First-principles data

Cd4Hg4S5Te3 (Pm), Bi substituting for Te (site 1 of 3), 1 in 6 / LDA (remark: doubtful: the moment doesn't fit the electron count, so bands are partly filled on this k-mesh) / total spin moment m<sub>s</sub> of the cell 0.604 μB / largest atomic spin magnetic moment 0.250 μB
IrAgCu<sub>6</sub> (P4/mmm, #123), neutral antisite Cu on the Ir sublattice, supercell of 32 atoms / r2SCAN / DOS near E<sub>F</sub> (about ±0.4 eV) 0.462 states/eV per atom
Pt<sub>2</sub>AuCu<sub>9</sub> (P4/mmm, #123) / PBEsol / DOS near E<sub>F</sub> (about ±0.4 eV) 0.346 states/eV per atom
Ge<sub>3</sub>Si (Pmc2<sub>1</sub>, #26) / r2SCAN / lattice constant a 3.947 Å / b 6.837 Å / cell length c 6.525 Å
Hf<sub>4</sub>Ti<sub>4</sub>C<sub>5</sub> (R3m, #160) / PBEsol (remark: doubtful: the average over energy may be far from the value at the Fermi level itself, and can even change the other way) / DOS near E<sub>F</sub> (about ±0.4 eV) 0.471 states/eV per atom
Au<sub>3</sub>Cu<sub>8</sub> (C2/m, #12) / HSE06 / V/N 13.6 Å³/atom
Zn<sub>2</sub>SnGeN<sub>4</sub> (Pc, #7) / PBEsol / effective mass of electrons 0.11 m_e
SrGaSi (I4<sub>1</sub>md, #109), neutral C interstitial defect, 30-atom supercell, elemental reference states / vdW-DF2 (remark: doubtful: it includes the strain energy of another functional's geometry) / formation energy 1.76 eV
Nb2Se3 (P3m1) / rVV10 / formation energy per atom -0.73 eV/atom
VCu<sub>5</sub>Al<sub>2</sub> (Pmmm, #47), neutral antisite Al on the Cu sublattice (next to 8 Cu), 32-atom supercell, elemental reference states / LDA (remark: doubtful: it includes the strain energy of another functional's geometry) / formation energy -0.32 eV
Hf2Nb2TiC5 (R3m), Mn substituting for Ti, 1 in 4 / r²SCAN+rVV10 / substitution energy 2.99 eV
UPdIn (P-62m), Ni substituting for Pd (next to 6 In and 3 U), 16.7% Ni / HSE06 / DOS near E<sub>F</sub> (about ±0.4 eV) 0.458 states/eV per atom / spin polarization ratio near the Fermi energy 13.90 % / total spin moment m<sub>s</sub> of the cell 13.99 μB / largest atomic spin magnetic moment 2.067 μB
CaPdO<sub>3</sub> (Cmcm, #63), neutral antisite Pd on the Ca sublattice, supercell of 30 atoms / optB86b-vdW / computed HOMO-LUMO gap 0.096 eV
FePd<sub>3</sub> (P6<sub>3</sub>/mmc, #194), neutral B interstitial defect, 24-atom supercell, Fe-rich conditions / MACE-MPA-0 (machine-learned potential) / formation energy -0.02 eV
Bi3Te2S (P-3m1), Au substituting for Bi (next to 3 S), 1 in 18 / r²SCAN+rVV10 / lattice constant a 4.255 Å / cell length c 24.16 Å / mean dopant-site bond length (CN = 3) 2.472 Å / change in average atomic volume -1.613 %
Ca<sub>3</sub>In<sub>12</sub>Sn (P4/mmm, #123), Cd substitutional on In (site 1 of 5), 1 out of 24 / r2SCAN / lattice constant a 4.665 Å / cell length c 19.08 Å / mean dopant-site bond length (CN = 12) 3.289 Å / change in average atomic volume -0.387 %
MgTi<sub>2</sub>O<sub>5</sub> (C2/c, #15), Sc substitutional on Ti, 1 out of 12 / r2SCAN / total spin moment m<sub>s</sub> of the cell 1 μB / largest atomic spin magnetic moment 0.442 μB
TiRhZn (P-3m1), Nb substituting for Ti, 1 in 12 / HSE06 / substitution energy 1.04 eV
Sc2VRh5B2 (P4/mbm), neutral Rh-on-V antisite, 40-atom cell / PBEsol+DMFT / max. long-lived d moment (PM state) 1.119 μB / largest equal-time local magnetic moment of any d shell 2.088 μB
MgCdZn<sub>4</sub>Te<sub>6</sub> (P3m1, #156) / TASK / computed maximum bandgap in the neighbourhood of the Fermi energy 2.247 eV / computed HOMO-LUMO gap 2.247 eV
Pt<sub>4</sub>Ni (I4/m, #87) / TASK / total magnetic moment per atom 0.54 μB per atom
Ga<sub>4</sub>AlN<sub>2</sub>As<sub>3</sub> (R3m, #160) / r²SCAN+D3(BJ) / DOS near E<sub>F</sub> (about ±0.4 eV) 0.061 states/eV per atom
MgS<sub>2</sub> (Pa-3, #205) / TM (remark: doubtful: it includes the strain energy of another functional's geometry) / formation energy per atom -1.09 eV/atom
ZrMoN2 (R-3) / PBEsol / lattice constant a 5.104 Å / cell length c 17.34 Å